crystal, space group, case, functional, result
VCu2Ge, I4/mmm, +2% axial strain in the [110] direction, SCAN, electronic DOS in a window of about ±0.2 eV centered on the Fermi energy 0.789 states/eV per atom; mean carrier speed at the Fermi energy 3.728 10⁵ m/s
Nb4RuAlC2, P-6m2, -, DFT-PBEsol, electronic DOS in a window of about ±0.2 eV centered on the Fermi energy 0.478 states/eV per atom